Simulation summary

Compound	Space group	Method	N(EF) [per eV per atom]
La2Pd4CuSi3	P-4m2	r²SCAN	0.50
CuNi2Sc2	P4/mbm	r²SCAN	0.68
FeMn7Ca4Sr4O24	Cm	r2SCAN+U	0.046
IrY6As2	P-62m	r2SCAN+rVV10	0.36
Y3LuS4	C2/m	r²SCAN	0.44
RhYbB4	Pbam	r²SCAN	0.43
YTiTaIr2	I-4m2	r²SCAN	0.66
Zr5Sc5As6	Amm2	r²SCAN	0.45